DFT results

1. Zn2Ca (P63/mmc, No. 194), Mg_Zn center (6-fold site), site fraction 1/24: HSE06 density of states within about 0.4 eV of the Fermi level 0.399 states/eV per atom
2. KMnO4 (Pnma), (001) surface, 7.4 Å film: HISS computed band gap 4.13 eV
3. MoWGe2Si2 (P4/mmm, No. 123): mBEEF density of states within about 0.4 eV of the Fermi level 0.159 states/eV per atom
4. AuAgK2S2(010) (C2/m, No. 12), 9.5-Å-thick slab: HSE03 electron affinity 2.15 eV
5. SrAu11Cu (P-1), neutral Cu-on-Au antisite (next to 8 Au and 2 Cu), 26-atom cell, from the pure elements: PBEsol defect formation energy -0.04 eV
6. Sc5SbSe5, (100)-oriented slab, around 12 Å in thickness, indices relative to the ordered structure's axes, outermost Sc exchanged for Al: PBEsol work function 5.34 eV
7. NiIrGe2(110) (Pmc21, No. 26), 9.1-Å-thick slab: optB86b-vdW density of states within about 0.2 eV of the Fermi level 0.486 states/eV per atom
8. Ni3CoB4 (Pm, No. 6): PET-OMat-S (machine-learned potential) shear modulus (Hill average) 111.8 GPa, Young's modulus (Hill average) 294.5 GPa, highest zone-centre vibration of the computed cell 753.5 cm⁻¹, energy of mixing from CoB and NiB in the Pnma structure -3.698 meV/atom, Poisson's ratio (Hill average) 0.316, longitudinal speed of sound in a polycrystal 7.577 km/s